First-principles data

With DFT-r2SCAN, we obtain for an In atom (bonded to 5 O; 3.08 Å from the defect) at an O vacancy holding one H (charge -1; as H on metal; the missing O was bonded to 1 Ga and 2 Zn; nearest metals Ga at 1.8 Å, Zn at 2.3 Å, Zn at 2.7 Å, In at 3.1 Å and Ga at 3.8 Å) in low-density a-InGaZnO4 (ρ = 4.75 g/cm³) (remark: not checked against measurements; a learned potential made the glass; metals trap two of the electrons, and in HSE06 such forms are almost never as stable as charge +1; without the cell's charged background, about 0.2 eV higher per unit of positive charge; with the core hole its sign may differ) an initial-state In 1s binding-energy shift (relative to its element's mean in the defect-free film) of 0.30 eV and an initial-state In 1s binding-energy shift (relative to the same atom without the defect) of 0.22 eV. Calculations on the V(O)-W(Hf) complex in m-hafnium oxide (most favourable atomic arrangement for each defect charge) with DFT-r2SCAN (remark: the supercell may bias an open shell's anisotropy; not checked against measurements) yield a lowest principal value of the elastic dipole (positive if it expands the crystal) (charge +1, Fermi level at the valence band top) of -9.0 eV, a middle principal value of the elastic dipole (positive if it expands the crystal) (charge +1, Fermi level at the valence band top) of -8.1 eV and a highest principal value of the elastic dipole (positive if it expands the crystal) (charge +1, Fermi level at the valence band top) of -3.2 eV. Calculations on the gas-phase reaction Si(OMe)4 + H2O → Si(OH)(OMe)3 + MeOH with ωB97M-V//PBE0-D3(BJ) (remark: not checked against measurements) yield a reaction enthalpy at 298 K of 3.5 kJ/mol, a Gibbs energy of reaction at 298 K and 1 bar of -4 kJ/mol, a Gibbs energy of reaction at 500 K and 1 bar of -11 kJ/mol and a Gibbs energy of reaction at 700 K and 1 bar of -19 kJ/mol. Calculations on one Sn atom on free-standing monolayer h-BN with a six-atom hole (one ring) whose 6 rim atoms each carry one H with RPBE on r²SCAN+rVV10 geometries (remark: not checked against measurements; assumes that the spin changes freely) yield a barrier to pass through the sheet from where it lands of 1.00 eV. Calculations on polar orthorhombic HfO2 (S.G. 29, Pca21), 1.56% O site vacancies, uncompensated (Hf32O63 supercell, +2% biaxial strain in the (001) film plane) with r²SCAN+rVV10 (remark: not checked against measurements) yield a mean static permittivity (at fixed strain) of 23.2, a static permittivity normal to the film (at fixed strain) of 23.1, a mean optical permittivity of 4.89, a static permittivity along the long axis a (at fixed strain) of 20.2, a static permittivity along b (at fixed strain) of 26.2 and a static permittivity along the polar axis c (at fixed strain) of 23.1. With DFT-r2SCAN, we obtain for an O atom (bonded to 3 Ga; 2.67 Å from the defect) at interstitial H (charge -1; as H on metal; nearest metals Zn at 1.7 Å, Ga at 1.8 Å, In at 2.6 Å, Ga at 3.2 Å and Zn at 3.2 Å) in amorphous InGaZnO_x (In/Ga/Zn molar ratio 3/1/2) (remark: such values missed their lab check; a learned potential made the glass; usually not the lowest form at this charge) a quadrupole coupling C_Q of ¹⁷O of 5.08 MHz and a field-gradient asymmetry η of 0.15. With transition-state theory on HSE06-D3(BJ)//r²SCAN+rVV10, we obtain for the reaction PH3(g) → PH2* + H* (dissociative adsorption) at neighbouring atoms of two dimers in one row (bare Ge and bare Ge) on clean Si(001)-2×1 (2.36 nm² cell) (remark: r2SCAN+rVV10 missed its lab check on barriers; a higher saddle may lie on the way; the adsorbed state is at another site; the path was followed in a higher electronic state) a log10 of the rate constant of crossing the barrier in s⁻¹ (from the adsorbed state, 400 °C) of 4.2, a log10 of the rate constant of crossing the barrier in s⁻¹ (from the adsorbed state, 600 °C) of 6.1, a log10 of the rate constant of crossing the barrier in s⁻¹ (from the adsorbed state, 800 °C) of 7.3 and a log10 of the rate constant of crossing the barrier in s⁻¹ (from the adsorbed state, 1000 °C) of 8.1. With PBEsol ΔSCF on HSE06 geometries, we obtain for a Si atom (bonded to 3 O at 1.71 to 1.84 Å; 0.0 Å from the defect's centre; 4.7 Å into the amorphous SiO2 from the interface at the Si face (0001) of 4H-SiC) at a Si dangling bond (backed by three O) (charge -1; 4.7 Å into the amorphous SiO2 from the interface at the Si face (0001) of 4H-SiC) in a stack of SiO2/4H-SiC (polar faces) (remark: atoms' shifts narrowly missed their lab check; one small model of the interface; the frozen core made Si's shifts 12% too large in test molecules; includes this model's interface dipole) a core-level Si 2p binding-energy shift (relative to the mean line inside the 4H-SiC without the defect) of -1.05 eV, an initial-state part of the Si 2p shift (relative to the mean line inside the 4H-SiC without the defect) of -2.21 eV and a final-state (screening) part of the Si 2p shift (relative to the mean line inside the 4H-SiC without the defect) of 1.16 eV. Calculations on diethyl disulfide adsorbed on clean Ru(0001) surface (supercell area of 1.01 nm²) with r²SCAN+rVV10 yield a change in the cell's dipole moment on adsorption (positive if its positive end points outward) of 0.16 e Å, a change in work function on adsorption of -0.30 eV, a zero-point correction to the adsorption energy of -0.08 eV and a harmonic entropy of adsorption (250 °C, 1 bar) of -165 J/(mol K). Calculations on an In atom (neighbours O at 2.06, 2.15, 2.17, 2.19 and 2.29 Å; nearest metal Zn at 3.02 Å; 5.62 Å from the defect) at an O vacancy (charge +1; the missing O was bonded to 1 In and 3 Zn; nearest metals Zn at 1.7 Å, Zn at 2.3 Å, Zn at 2.4 Å, In at 2.6 Å and Zn at 3.3 Å) in amorphous In-Zn oxide (In:Zn = 1:5) with LAK on r²SCAN geometries (remark: not checked against measurements; a learned potential made the glass; the isotropic part lacks core polarization; this form is never the stable one in HSE06) yield an isotropic ¹¹⁵In hyperfine coupling of 80.0 MHz, a principal ¹¹⁵In hyperfine value (smallest in size) of 77.0 MHz, a principal ¹¹⁵In hyperfine value (middle in size) of 77.0 MHz and a principal ¹¹⁵In hyperfine value (largest in size) of 86.0 MHz. Calculations on the gas-phase dissociative electron attachment e⁻ + InMe(vinyl) → InMe + C2H3⁻ with CCSD(T)//ωB97X-D3(BJ) (remark: not checked against measurements) yield a thermochemical threshold energy at 0 K of 0.73 eV. With r²SCAN+rVV10, we obtain for the etch step (*O)2SiF2 + HF(g) → (*O)SiF3 + *OH (HF breaking the Si-O back bond; once the site has reacted with 1 HF) on α-cristobalite SiO2(101) with 4.9 F per nm² (1.63 nm² cell) a highest occupied level of the slab (before the step, relative to vacuum) of -9.26 eV, a lowest unoccupied level of the slab (before the step, relative to vacuum) of -2.27 eV and a change in the cell's outward dipole (at the transition state, from the surface before the step) of -0.22 e Å. Calculations on N at a vacancy trap on the Al sublattice of NiAl (nickel monoaluminide) in Pm-3m (N neighbors: 2 Ni + 3 Al, one Ni relocated (Ni site → Al site), incl. vacancy formation energy, μ(N) from NH3 (reactant) and H2 (product), μ(Al) from elemental Al) with DFT-r2SCAN (remark: not checked against measurements) yield a solution energy (without zero-point energy) of 3.64 eV and a solution energy (with zero-point energy) of 3.22 eV. With r²SCAN + T-matrix and Boltzmann transport, we obtain for interstitial As in MgO in Fm-3m (charge +3, no free-carrier scattering, 1e20 defects/cm³) (remark: this method missed its lab check on dopants that give free carriers; the defect's scattering is probably a little low) a lattice thermal conductivity at 300 K (with only the defect's force-constant change, as if it had no mass) of 30.8 W/(m K). With r²SCAN+rVV10//rev-vdW-DF2, we obtain for the reaction Zn(C2H5)2* → Zn(C2H5)* + C2H5* on Mo(110) precovered with 14.3 Zn per nm² (1.12 nm² cell) (remark: the same calculation in rev-vdW-DF2 missed its lab check on clean surfaces' barriers) an activation barrier from the adsorbed reactant of 0.14 eV, an energy of the transition state relative to the gas-phase reactant of -0.84 eV and an energy of the transition state less that on the clean surface, both relative to the gas of 1.09 eV. With CCSD(T)//PBE0-D3(BJ), we obtain for the gas-phase reaction AlEtCl2 → AlHCl2 + C2H4 (remark: the same calculation in ωB97M-V missed its lab check) an activation enthalpy at 298 K (one step) of 157.5 kJ/mol.